Computed values

Crystal  System  Functional  Remark  Stable charge state throughout the Si band gap [e]
a Si dangling bond (backed by two Si and one O) with added Cl near the interface of HfO2/SiO2 on Si(001)  0.6 Å into the Si from interface 1, the upper (001) face of Si against SiO2  HSE06 hybrid DFT  one site in one model; shallow levels aren't counted; a lower structure may be missing  0.00